At the RPA@r²SCAN level, YCrB₄ (space group Cmmm, No. 65) shows a ΔE_f of -0.71 eV/atom.